compound, symmetry, system, functional, result
KAgH₃ (potassium silver hydride), "I4/mmm, tetragonal", -, HSE, lowest zone-centre optic mode frequency (negative when imaginary) 59.05 cm-1
Ca₂Ba₂SiGeS₈, "Pm, monoclinic", -, GGA-PBEsol, lowest zone-centre optic mode frequency (negative when imaginary) -65.74 cm-1
Mn₂FeGe (manganese iron germanide), "F4̄3m, cubic", -, PET-OMat-S (machine-learned potential), lowest zone-centre optic mode frequency (negative when imaginary) 219.9 cm-1
Li2LaYTe4, P2/m, -, r²SCAN, lowest zone-centre optic mode frequency (negative when imaginary) 45.75 cm-1; average ε∞ 7.250; direction-averaged n(0) 2.693
intermetallic Pt₂CuAl, "Fm3̄m, cubic", -, GAM, lowest zone-centre optic mode frequency (negative when imaginary) 128.9 cm-1
TlScLi₂S₂Se₂, "P1, triclinic", [010] axis strained uniaxially by -1.5%, r²SCAN, lowest zone-centre optic mode frequency (negative when imaginary) 63.05 cm-1
Cs₃SO₄H, "P4̄3m, cubic", -, HSE, lowest zone-centre optic mode frequency (negative when imaginary) 20.14 cm-1
C49 hafnium disilicide, -, under 16 GPa pressure, r²SCAN, lowest zone-centre optic mode frequency (negative when imaginary) 139.1 cm-1